Simulation summary

## clean GaAs(110), O atom (bonded to O, and to 2 Ga of the surface) of intact adsorbed O2, 0.74 nm⁻² coverage
r2SCAN ΔSCF on r2SCAN+rVV10 geometries results
remark: its lab check passed, but had no case like this; a bond of the surface opens; less sure, as electrons probably drifted into a level that the hole pulls down
O 1s BE (vs. E_vac of the adsorbate-free surface, one-point calibration to experiment): 536.60 eV

## HfO2 (amorphous, 6.7 surface OH per nm²), surface O atom (bonded to Hf, and to Ta of the adsorbate; 0.1 Å below the adsorbate-free surface's top heavy atom) beside the adsorbed product of the step O-H* + TaCl5 → O-TaCl4* + HCl, 0.84 nm⁻² coverage
HSE06 ΔSCF on r2SCAN+rVV10 geometries results
remark: its lab check passed, but had no case like this; one small patch, and a learned potential made the glass; the product may have lower forms
O 1s BE (vs. E_vac of the adsorbate-free surface, one-point calibration to experiment): 535.15 eV
O 1s binding energy shift relative to the substrate peak: 0.81 eV

## bare β-Si3N4(0001), O atom (bonded to C and Si; one of 2 alike) of intact adsorbed Si(OEt)4, coverage 0.67 per nm²
r2SCAN ΔSCF on r2SCAN+rVV10 geometries results
remark: its lab check passed, but had no case like this; the surface is metastable, as it has a lower form; partly dissociated, with a bond stretched by over 18%
O 1s BE (vs. E_vac of the adsorbate-free surface, one-point calibration to experiment): 537.82 eV

## bare MgO(100), surface O atom (bonded to 4 Mg, and to Sn of the adsorbate; 0.4 Å above the adsorbate-free surface's top heavy atom) beside intact adsorbed Sn(NMe2)4, coverage 0.71 per nm²
PBEsol ΔSCF on r2SCAN+rVV10 geometries results
remark: its lab check passed, but had no case like this
O 1s BE (vs. E_vac of the adsorbate-free surface, one-point calibration to experiment): 534.23 eV
O 1s binding energy shift relative to the substrate peak: 0.19 eV

## (0001)-oriented wurtzite-phase ZnO, surface-hydroxylated to 5.6 bridging OH groups/nm², surface O atom (bonded to 2 Zn, and to Zn of the adsorbate; 0.2 Å above the adsorbate-free surface's top heavy atom) beside the adsorbed product of the step O-ZnMe* + H2O → O-Zn(OH)* + CH4 (earlier: ZnMe2 binds at O-H and loses Me as CH4), 0.92 nm⁻² coverage
r2SCAN ΔSCF on r2SCAN+rVV10 geometries results
remark: its lab check passed, but had no case like this; the slab has an unscreened polarization field; the slab's own field lowers the top's lines by roughly 0.2 eV against the substrate's; the product may have lower forms
O 1s BE (vs. E_vac of the adsorbate-free surface, one-point calibration to experiment): 532.55 eV
O 1s binding energy shift relative to the substrate peak: -0.73 eV
initial-state contribution to the substrate-referenced oxygen 1s binding-energy shift: -0.63 eV

## hydroxylated alpha-phase Al2O3 (0001) with 15.3 × 10¹⁴ bridging OH groups per cm², surface O atom (bonded to 2 Al, and to Si of the adsorbate; level with the adsorbate-free surface's top heavy atom; one of 2 alike) beside the adsorbed product of the step O-H* + O-SiCl3* → (O)2SiCl2* + HCl (earlier: SiCl4 binds at O-H and loses Cl as HCl), 0.73 nm⁻² coverage
r2SCAN ΔSCF on r2SCAN+rVV10 geometries results
remark: its lab check passed, but had no case like this; the product may have lower forms
O 1s BE (vs. E_vac of the adsorbate-free surface, one-point calibration to experiment): 534.95 eV
O 1s binding energy shift relative to the substrate peak: 0.71 eV
initial-state contribution to the substrate-referenced oxygen 1s binding-energy shift: 0.41 eV
final-state contribution to the O 1s core-level shift relative to the substrate peak: 0.30 eV

## surface-hydroxylated bixbyite-structured In2O3(111) bearing 3.4 bridge-bonded OH per nm², surface O atom (bonded to Mo of the adsorbate; 3.5 Å above the adsorbate-free surface's top heavy atom) beside reacted MoF6 (split into F5MoO (with O from the slab, on In) and F (on In)), 0.56 nm⁻² coverage
r2SCAN ΔSCF on r2SCAN+rVV10 geometries results
remark: its lab check passed, but had no case like this; other products may be lower; less sure, as electrons probably drifted into a level that the hole pulls down
O 1s BE (vs. E_vac of the adsorbate-free surface, one-point calibration to experiment): 536.35 eV
O 1s binding energy shift relative to the substrate peak: 2.48 eV
final-state contribution to the O 1s core-level shift relative to the substrate peak: 0.01 eV

## α-cristobalite SiO2(101) slab with single (Q3) silanols at a coverage of 4.9 nm⁻², O atom (in CH5O3Si; bonded to O and Si) of the adsorbed product of the step O-SiH2Me* + O3 → O-SiHMe(OOOH)* (earlier: SiH3Me binds at O-H and loses H as H2), 0.61 nm⁻² coverage
r2SCAN ΔSCF on r2SCAN+rVV10 geometries results
remark: its lab check passed, but had no case like this; the product may have lower forms
O 1s BE (vs. E_vac of the adsorbate-free surface, one-point calibration to experiment): 538.60 eV
O 1s binding energy shift relative to the substrate peak: 0.62 eV
initial-state contribution to the substrate-referenced oxygen 1s binding-energy shift: 0.96 eV
final-state contribution to the O 1s core-level shift relative to the substrate peak: -0.34 eV